Simulation summary

With PBEsol0, we obtain for CoIn2O4 (cobalt indate) (No. 227) (remark: doubtful) a calculated largest E_g near the Fermi energy of 2.710 eV.

Calculations on CuAlSnSe4 (No. 74) with r2SCANh yield a calculated largest E_g near the Fermi energy of 0.778 eV and a calculated electronic gap between occupied and empty levels of 0.778 eV. In the lab, CuAlSnSe4 (tetragonal) shows a band gap of 1.9 eV.

With HISS, we obtain for the Y3Sc7 (010) surface (No. 12) (film thickness 4.7 Å) a vacuum work function of 2.5 eV.

With HSE03, we obtain for a neutral Hf vacancy (next to 3 Ge and 10 Hf) in Hf3Ge (P1) (32-atom cell) a D(E) averaged from about 0.4 eV below to about 0.4 eV above E_F of 0.713 states/eV per atom.

Calculations on a substitutional antimony impurity at the tellurium site (next to 4 Hg) in ordered Cd0.25Hg0.75S0.25Te0.75 (No. 38) (Sb doping level: 8.33%) with hybrid DFT (HSE06) yield a calculated electronic gap between occupied and empty levels of 0.000 eV.

Calculations on a neutral sulfur vacancy (site 1 of 3) in PdNb2S6 (No. 12) (supercell size: 27 atoms, reference: pure elements) with DFT (r2SCAN) (remark: doubtful: it includes the strain energy of another functional's geometry) yield a formation energy E_f of 2.4 eV.

Calculations on a neutral lanthanum vacancy in CaLaAgSi3 (No. 69) (24 atoms per supercell) with DFT (r2SCAN) yield a D(E) averaged from about 0.4 eV below to about 0.4 eV above E_F of 0.284 states/eV per atom.

With DFT (r2SCAN), we obtain for the Sr2CuO2ClBr (100) surface (No. 107) (film thickness 5.9 Å) a D(E) averaged from about 0.2 eV below to about 0.2 eV above E_F of 0.326 states/eV per atom.

With PBEsol+SOC, we obtain for the VCo3 (111) surface (No. 221) (film thickness 4.0 Å) (remark: doubtful) a vacuum work function of 5.2 eV.

With optB88-vdW, we obtain for Sr3LiPd3 (No. 63) a D(E) averaged from about 0.4 eV below to about 0.4 eV above E_F of 0.430 states/eV per atom.

With r2SCAN-L, we obtain for a neutral Ga vacancy (site 1 of 2) in In2GaN3 (R3) (24-atom cell) a total spin moment m_s of the cell of 3 Bohr magnetons and a largest local spin magnetic moment μ_spin of 0.577 Bohr magnetons.

Calculations on Co substituting for Pt (next to 6 Ag and 6 Pt) in Pt7Ag2 (P-31m) (1 in 21) with DFT-PBEsol (remark: doubtful) yield a total spin moment m_s of the cell of 2.873 Bohr magnetons.

Calculations on AgCu9 (No. 123) with PET-OMAD-S (machine-learned potential) yield a G_H of 47.92 GPa, a Young's modulus (Voigt–Reuss–Hill average) of 129.7 GPa, a C11 of 220.9 GPa, a C12 of 86.95 GPa, a C13 of 135.8 GPa and a C33 of 165.7 GPa.

With SevenNet-l3i5 (machine-learned potential), we obtain for RuNi2Cu2Al5 (Amm2) a V/N of 13 Å³ per atom.

Calculations on Zr3B4 (No. 71) with DFT (r2SCAN) yield an a of 3.212 Å, a length of lattice vector b of 3.553 Å, a unit-cell parameter c of 14.89 Å, a density ρ of 6.195 g cm⁻³, an average distance from each atom to its closest neighbor of 2.149 Å and a smallest interatomic separation of 1.855 Å.

With DFT (r2SCAN), we obtain for W substituting for Co in D019 MoCo3 (P63/mmc) (1 in 18) a substitutional energy of 0.9 eV.

Calculations on Ru5Ir6Co (No. 71) with vdW-DF2 (remark: doubtful: it includes the strain energy of another functional's geometry) yield a ΔE_f of 0.1 eV/atom.

With DFT (r2SCAN), we obtain for ordered CaAs1.75P0.25 (No. 8) a compression modulus of 51 GPa.

With DFT-PBEsol, we obtain for Sn substituting for Al (15-fold site) in Ir2Al8Ge (C2/m) (12.5% Sn) a D(E) averaged from about 0.4 eV below to about 0.4 eV above E_F of 0.218 states/eV per atom.

Calculations on a neutral lithium-on-titanium antisite defect in LiTiNO (No. 59) (supercell size: 32 atoms, reference: pure elements) with MACE-MPA-0 (machine-learned potential) yield a formation energy E_f of 5.4 eV.

Calculations on neutral interstitial fluorine in Ac2ZnMnO6 (No. 12) (supercell size: 30 atoms, reference: pure elements) with DFT (r2SCAN) yield a formation energy E_f of 1.0 eV.

With HISS, we obtain for SrPb2O2Cl2 (No. 12) (remark: doubtful) a hole eff. mass (directional harmonic avg.) of 2.440 mₑ.

With r2SCAN+SOC, we obtain for ZrVGe (I4/mmm) a D(E) averaged from about 0.4 eV below to about 0.4 eV above E_F of 0.561 states/eV per atom.

With hybrid DFT (HSE06), we obtain for the TlCdInBr6 (11-20) surface (No. 149) (film thickness 7.0 Å) a valence band maximum below the vacuum level of 7.8 eV.